Computed values

[r²SCAN] IrPtGe [F-43m, no. 216], Cu incorporated on the Pt sublattice, 1 out of 8: lattice parameter a = 5.758 angstrom, ⟨d_NN⟩ (dopant site, 4-fold coordination) = 2.481 angstrom, relative change in mean atomic volume = -0.573 %
[r²SCAN] Sr3As2 (tristrontium diarsenide) [C2/m, no. 12]: lattice parameter a = 7.568 angstrom, lattice constant b = 14.60 angstrom, length of lattice vector c = 4.612 angstrom
[r2SCAN+D3(BJ)] HfS3 (hafnium trisulphide) [P21/m, no. 11], Ir incorporated on the Hf sublattice, with 25% iridium: lattice parameter a = 5.112 angstrom, lattice constant b = 3.558 angstrom, length of lattice vector c = 9.124 angstrom, ⟨d_NN⟩ (dopant site, 8-fold coordination) = 2.613 angstrom, relative change in mean atomic volume = 0.744 %
[r²SCAN] MgLaAu2Zn2 [C2/m, no. 12]: lattice parameter a = 7.786 angstrom, lattice constant b = 4.491 angstrom, length of lattice vector c = 7.022 angstrom, density ρ = 9.304 g/cm^3, average nearest-neighbor distance ⟨d_NN⟩ = 2.768 angstrom, mean separation ⟨d⟩ between magnesium and its 12 closest neighbors = 2.953 angstrom
[PBEsol] Mn2Rh3Sb [P-3m1, no. 164], Cu incorporated on the Mn sublattice, 1 out of 12: lattice parameter a = 4.335 angstrom, length of lattice vector c = 5.345 angstrom, ⟨d_NN⟩ (dopant site, 14-fold coordination) = 2.832 angstrom, relative change in mean atomic volume = -0.523 %
[r²SCAN] K2NaInBr4 [P2/m, no. 10], Ca incorporated on the Na sublattice, 1 out of 4: lattice parameter a = 7.691 angstrom, lattice constant b = 4.565 angstrom, length of lattice vector c = 8.349 angstrom, ⟨d_NN⟩ (dopant site, 6-fold coordination) = 2.944 angstrom, relative change in mean atomic volume = 1.256 %
[PBEsol] Mg5Zr4, (101)-oriented film, approximately 8 Å in thickness, {103}-oriented with respect to the parent tetragonal axes: lattice parameter a = 9.896 angstrom, lattice constant b = 10.70 angstrom, average nearest-neighbor distance ⟨d_NN⟩ = 2.949 angstrom, vertical height h between the lowest and highest atoms = 6.026 angstrom
[r²SCAN] Cu3Zn [I4/mmm, no. 139]: lattice parameter a = 3.594 angstrom, length of lattice vector c = 7.375 angstrom
[r²SCAN] Ti2NbSi2 [P4/mbm]: lattice parameter a = 6.700 angstrom, length of lattice vector c = 3.417 angstrom
[r²SCAN] ScRh2NiB [P4/mmm, no. 123]: lattice parameter a = 4.100 angstrom, length of lattice vector c = 3.856 angstrom
[r²SCAN] Ga2Al2AsSb3 [Cm, no. 8]: lattice parameter a = 7.414 angstrom, lattice constant b = 4.280 angstrom, length of lattice vector c = 28.00 angstrom
[HSE06] RhBiS [P213, no. 198]: lattice parameter a = 6.135 angstrom, density ρ = 9.892 g/cm^3, average nearest-neighbor distance ⟨d_NN⟩ = 2.500 angstrom, mean separation ⟨d⟩ between bismuth and its 4 closest neighbors = 2.649 angstrom; vs lab value: a = 6.138 Å (pyrite-type derivative, 298 K), density = 9.88 g/cm³ (pyrite-type derivative, 298 K, X-ray density)